Computed values

According to optB88-vdW, the (100) surface of TiCo (space group Pnma) (7.8 Å film) has an electron work function of 3.05 eV.
According to HSE06 hybrid DFT, the tetragonal Ta3Mo(100) surface (space group P4/nmm) (9.7-Å-thick slab) has an electron work function of 3.78 eV.
According to HSE06 hybrid DFT, the rhombohedral Co3Ga4(0001) surface (space group R-3m) (12.8-Å-thick slab) has an electron work function of 4.54 eV.
At the r2SCAN meta-GGA level, the tetragonal HfNi2Cu(100) surface (space group I4/mmm) (5.6-Å-thick slab) shows an electron work function of 4.14 eV.
At the HISS level, the trigonal Mg2Ir3Sb(10-10) surface (space group P-3m1) (11.5-Å-thick slab) shows an electron work function of 4.24 eV.
At the DFT (PBEsol) level, the B19 TiPt(110) surface (5.9-Å-thick slab) shows an electron work function of 4.29 eV.
According to DFT (PBEsol), the tetragonal Sc4TiIn5(110) surface (space group P4/mmm) (8.8-Å-thick slab) has an electron work function of 3.84 eV.
According to HSE06 hybrid DFT, the orthorhombic CaPtGa2(010) surface (space group Cmcm) (5.0-Å-thick slab) has an electron work function of 2.97 eV.
According to r2SCAN meta-GGA, the (100) surface of AuIn3 (space group Pmmn) (10.4 Å film) has an electron work function of 4.01 eV.
According to DFT (PBEsol), the tetragonal Fe2Ge(001) surface (space group I4/mmm) (11.6-Å-thick slab) has an electron work function of 4.14 eV.
At the DFT (PBEsol) level, the monoclinic FeNiSe4(010) surface (space group P21/c) (11.6-Å-thick slab) shows an electron work function of 4.77 eV.
According to vdW-DF-C09, the orthorhombic LaIrIn4(001) surface (space group Pmma) (22.3-Å-thick slab) has an electron work function of 3.04 eV.
At the r2SCAN meta-GGA level, the orthorhombic ZrRhAs(010) surface (space group Pnma) (3.9-Å-thick slab) shows an electron work function of 4.17 eV.
According to HSE06 hybrid DFT, the hexagonal ZrNiGe(10-10) surface (space group P63mc) (14.1-Å-thick slab) has an electron work function of 4.75 eV.
At the DFT (PBEsol) level, the (001) surface of TiGe (space group Cmcm) (5.5 Å film) shows an electron work function of 4.05 eV.
According to BLYP, the triclinic Ni2SeTe2(001) surface (space group P-1) (9.9-Å-thick slab) has an electron work function of 4.37 eV.
At the DFT (PBEsol) level, the monoclinic Sc3Zr2Co2(001) surface (space group C2/m) (14.9-Å-thick slab) shows an electron work function of 2.78 eV.
At the HSE06 hybrid DFT level, the tetragonal HfNb2Si2(100) surface (space group P4/mbm) (3.4-Å-thick slab) shows an electron work function of 3.99 eV.
At the DFT-LDA level, a (100) film of SrPdZnSn2 (about 9 Å thick (on the ordered crystal's own axes), with Au for the outermost Pd) shows an electron work function of 3.88 eV.
According to vdW-DF, a (100) film of RuIn3 (approximately 10 Å thick, with Tl on the outermost In sites) (remark: doubtful) has an electron work function of 3.73 eV.
According to r²SCAN+SOC, the (110) surface of HfTi2V2N5 (space group I4/mmm) (4.2 Å film) has an electron work function of 2.57 eV.
At the HSE06 hybrid DFT level, the (100) surface of Sc2MoGa5 (space group I4mm) (15.3 Å film) shows an electron work function of 4.36 eV.
At the DFT (PBEsol) level, the orthorhombic ordered Hf0.5Zr0.5Ge(110) surface (space group Pmc21) (9.4-Å-thick slab) shows an electron work function of 3.33 eV.
At the r2SCAN meta-GGA level, the orthorhombic Ti2As(001) surface (space group Pnma) (12.2-Å-thick slab) shows an electron work function of 4.02 eV.